[GGA-PBE] orthorhombic intermetallic IrCu3 (Pmm2, #25): DOS near E_F (about ±0.2 eV) = 0.700 states/eV per atom, average electron speed at the Fermi level = 3.810 10⁵ m/s
[rSCAN] Ti4Ga3Al (Pmmm): DOS near E_F (about ±0.2 eV) = 0.672 states/eV per atom
[GGA-PBE] cubic zirconium monosilicide (Fm-3m, #225): K_0 = 114 GPa
[GGA-PBE] orthorhombic tantalum vanadium niobium oxide Ta2VNbO10 (Amm2, #38), pressure: 15 GPa: cell length a = 6.727 angstrom, lattice parameter b = 6.769 angstrom, c = 8.786 angstrom, D_calc = 5.526 g/cm³, mean distance to the closest neighbouring atom = 1.797 angstrom, min. Ta–1NN distance = 1.833 angstrom
[PET-OMAD-S (machine-learned potential)] KLiBi2O6 (R32), at 12 GPa: average volume per atom = 12.3 Å³/atom
[LDA] MnFeNi2P2 (Pmn21), +2% uniaxial strain along [100]: DOS near E_F (about ±0.4 eV) = 0.733 states/eV per atom, spin polarization P close to the Fermi level = -43.38 %, maximum site-projected spin moment = 2.406 μ_B
[PBE+D3(BJ)] In2GaSeS3 (P3m1), at 6 GPa: cell length a = 3.791 angstrom, c = 12.36 angstrom, D_calc = 5.124 g/cm³, mean distance to the closest neighbouring atom = 2.430 angstrom, min. In–1NN distance = 2.483 angstrom, longest center-to-vertex distance in the In coordination polyhedron = 2.720 angstrom
[GGA-PBEsol] FeAs2 (Pnnm): calculated band-gap energy = 0.22 eV [lab value: band gap 0.22 eV (marcasite/loellingite type, thermal gap, from slope Eg/2kT, intrinsic above 170 K, resistivity vs temperature)]
[SevenNet-l3i5 (machine-learned potential)] CaMn2Sb2 (P-3m1): average volume per atom = 26.1 Å³/atom
[GGA-PBE] rhombohedral yttrium aluminum gallium oxide Y2AlGaO6 (R3, #146): calculated band-gap energy = 3.39 eV
[GGA-PBEsol] monoclinic zirconium tungsten molybdenum nitride Zr2WMoN4 (Cm, #8): heat of formation = -1.06 eV/atom
[LDA] monoclinic intermetallic PtNi2 (P2_1/m, #11), FM ordering: DOS near E_F (about ±0.2 eV) = 1.625 states/eV per atom, spin polarization P close to the Fermi level = -62.55 %, maximum site-projected spin moment = 0.688 μ_B